Simulation summary

| Compound | Symmetry | System | Method | Remark | Result |
|---|---|---|---|---|---|
| TiVCrMn | F-43m | neutral vacancy on the titanium sublattice (v_Ti), supercell of 32 atoms | MS-PBEl | - | density of states within about 0.4 eV of the Fermi level 1.073 states/eV per atom |
| ZrSnSe4 | P2_1/m | 2D sheet, 1-layer | HSE12s | - | computed band gap 1.37 eV |
| In3AlN3As | Pm | neutral indium antisite on the aluminum site (In_Al), supercell of 32 atoms | LDA | - | density of states within about 0.4 eV of the Fermi level 0.153 states/eV per atom |
| Sc2ZrCoCu2Al3 | Amm2 | neutral vacancy on the scandium sublattice (V_Sc), 36-atom cell, chemical potentials of the pure elements | r2SCAN | - | formation energy 3.60 eV |
| In2SeS | Pmn2_1 | (110) surface, 7.6 Å slab | HSE12 | doubtful: it includes the strain energy of another functional's geometry | surface energy 0.48 J/m2 |
| Ba2Pt3CuGe4 | P-4m2 | neutral Pt-on-Ge antisite (site 2 of 3), 30-atom cell | PBEsol | - | density of states within about 0.4 eV of the Fermi level 0.536 states/eV per atom |
| MgSc2B6 | P6/mmm | - | PET-OMat-S (machine-learned potential) | - | lowest optical phonon at the zone centre (negative if imaginary) 259.3 cm⁻¹ |
| disodium diselenide | P6_3/mmc | arsenic on the selenium site (As_Se), 1/16 substitution | r2SCAN | - | substitution energy 1.66 eV |
| CsAuS | Cmcm | P substituting for S, 1 in 8 | HSE06 | - | computed widest gap near the Fermi level 1.369 eV; computed gap between filled and empty levels 1.369 eV; net spin moment of the cell 1 μB; largest spin moment on one atom 0.379 μB |
| HfNb2P | Cmcm | - | r2SCAN | - | density of states within about 0.2 eV of the Fermi level 0.398 states/eV per atom |
| ThSi2 | P6/mmm | (11-20) surface, 12.3 Å film | GAM | - | work function 3.63 eV |
| ZrTi4NbN6 | P3m1 | neutral vacancy on the titanium sublattice (V_Ti) (site 3 of 4), supercell of 48 atoms | HISS | doubtful: the cells may differ in a second way, such as a distortion that only some of them made, so their differences needn't come from the stated change | density of states within about 0.4 eV of the Fermi level 0.275 states/eV per atom |
| Cd2MnSbO6 | C2/m | mercury on the cadmium site (Hg_Cd), 1/8 substitution | PBEsol+DMFT | not the ground state | largest lasting moment of a d shell in the paramagnet 3.905 μB; largest instantaneous moment of a d shell 3.982 μB |
| UFe2CSi | Cmcm | (100) surface, 3.7 Å slab | PBEsol | - | density of states within about 0.2 eV of the Fermi level 0.953 states/eV per atom; largest spin moment on one atom 0.000 μB |
| NbW3Mo | Fmm2 | (010) surface, 9.0 Å slab | MACE-MPA-0 (machine-learned potential) | - | surface energy 2.97 J/m2 |
| CaAu8Al4 | C2/m | Ge substituting for Al, 1 in 8 | r2SCAN | - | lattice constant a 10.69 Å; lattice constant b 9.115 Å; lattice constant c 5.580 Å; mean distance from the doped site to its 10 nearest neighbours 2.784 Å; change in volume per atom 0.705 % |